- 3C-GaP, Si_Ga–Vac_P complex, charge +1, spin 1/2, about Cs symmetry, nucleus: Ga with 4 P at 2.35 to 2.39 Å, 3.9 Å from the atom with the most spin: HSE06 (remark: this charge is never the stable one) net spin on the atom (in its Voronoi cell) 0.019 electrons, net s spin on the atom (in its PAW sphere) 0.004 electrons, net p spin on the atom (in its PAW sphere) 0.013 electrons, net d spin on the atom (in its PAW sphere) 0.003 electrons
- amorphous gallium zinc oxide with an atomic Ga:Zn ratio of 5:1, Zn atom (bonded to 5 O; 3.85 Å from the defect) at an O vacancy (charge +2; the missing O was bonded to 3 Ga; nearest metals Ga at 1.9 Å, Ga at 2.8 Å, Ga at 2.9 Å, Ga at 3.1 Å and Ga at 3.6 Å): LAK on r2SCAN geometries (remark: such values missed their lab check; a learned potential made the glass; includes a lasting rearrangement of the glass) quadrupole coupling C_Q of ⁶⁷Zn 22.5 MHz
- amorphous In-Ga-Zn oxide (In:Ga:Zn = 2:3:1), In atom (with a share of the trapped electrons; neighbours O at 2.06, 2.14 and 2.15 Å; nearest metal In at 2.84 Å; 1.44 Å from the defect) at an O vacancy (charge 0; the missing O was bonded to 3 In; nearest metals In at 1.4 Å, In at 2.1 Å, In at 2.2 Å, Ga at 3.1 Å and Zn at 3.3 Å): r2SCAN (remark: such values missed their lab check, which had only other elements; a learned potential made the glass) quadrupole coupling C_Q of ¹¹⁵In -195 MHz, field-gradient asymmetry η 0.09
- amorphous indium zinc oxide with an atomic In:Zn ratio of 2:1, In atom (with a share of the trapped electrons; neighbours O at 2.05, 2.08 and 2.14 Å; nearest metal In at 2.78 Å; 5.04 Å from the defect) at interstitial H (charge -1; as a hydroxyl; nearest metals Zn at 2.4 Å, In at 2.5 Å, Zn at 2.8 Å, Zn at 2.8 Å and Zn at 2.9 Å): r2SCAN (remark: a learned potential made the glass; it may ionize in a larger cell; metals trap two of the electrons, and in HSE06 such forms are almost never as stable as charge +1; includes a lasting rearrangement of the glass) gain of s electrons in the atom's sphere (relative to the same atom without the defect) 0.06
- gaseous Mo(CO)4(NMe3), name: tetracarbonyl(trimethylamine)molybdenum: G0W0@ωB97X-D3(BJ)//ωB97X-D3(BJ) (remark: not checked against measurements) binding energy of occupied level 19 (counted from the highest, with levels of like energy grouped) 29.9 eV, binding energy of occupied level 20 (counted from the highest, with levels of like energy grouped) 33.0 eV, binding energy of occupied level 21 (counted from the highest, with levels of like energy grouped) 33.9 eV
- net reaction W(CO)₆(gas) + 6 O₃(gas) → W(solid) + 6 CO₂(gas) + 6 O₂(gas): optB88-vdW//rev-vdW-DF2 (remark: this method missed its lab check, putting depositions too far uphill) electronic reaction energy -22.09 eV, reaction free energy with each gas at 1 bar (200 °C) -24.88 eV, reaction free energy with each gas at 1 bar (300 °C) -25.50 eV, reaction free energy with each gas at 1 bar (400 °C) -26.09 eV
- substitutional Zn on an Hf site near the amorphous HfO₂/amorphous InGaZn₄O₇ interface, interface 2, depth 1.9 Å into a-HfO₂, 8 oxygen neighbors: HSE06 (remark: one site in one model) net spin moment (charge state 0) 0.00 μB, length of the Zn atom's shortest bond, to O (charge state 0) 1.965 Å, intrinsic atomic orbital (IAO) charge of the Zn atom (charge state 0) 1.51 e
- α-cristobalite SiO2(101) with 4.9 OCH3 per nm², one impact of a neutral 50 eV Ar atom, incident along the normal, on a line that passes 2.00 Å from H 1.9 Å above the top and 1.51 Å from H 0.6 Å above the top, slab at 0 K, depths below the host's highest atom, negative above it: r2SCAN molecular dynamics (remark: the slab is thin for this impact; one trajectory, not a mean) depth of the projectile (at 0.8 fs) -4.08 Å, depth of the projectile (at 5 fs) -3.43 Å, depth of the projectile (at 9.2 fs) -2.78 Å, depth of the projectile (at 13.4 fs) -2.13 Å, depth of the projectile (at 17.6 fs) -1.49 Å, depth of the projectile (at 21.9 fs) -0.85 Å